formula; space group; theory; result
orthorhombic Mg2VO5B; No. 55; r2SCAN+U; valence-band separation E_v1 − E_v2 within the VBM spin channel 0.00 eV
Mo2O2(PO4)(P2O7); P-1; r2SCAN+U; "valence-band separation E_v1 − E_v2 within the VBM spin channel 0.32 eV; energy separation between the spin-up and spin-down valence-band maxima 1.21 eV"
trigonal PuLaRbCl6; No. 163; r2SCAN+rVV10; valence-band separation E_v1 − E_v2 within the VBM spin channel 0.00 eV
Ba2SnIr3O12; C2; DFT (r2SCAN); valence-band separation E_v1 − E_v2 within the VBM spin channel 0.00 eV
perovskite CrPrO3; -; r2SCAN+U; valence-band separation E_v1 − E_v2 within the VBM spin channel 0.00 eV
CsCrF3; I4/mcm; r2SCAN+U; valence-band separation E_v1 − E_v2 within the VBM spin channel 0.07 eV
Fe2SiS4; Pnma; DFT (r2SCAN); valence-band separation E_v1 − E_v2 within the VBM spin channel 0.00 eV
tetragonal WNiSr2O6; No. 87; r2SCAN+U; valence-band separation E_v1 − E_v2 within the VBM spin channel 0.13 eV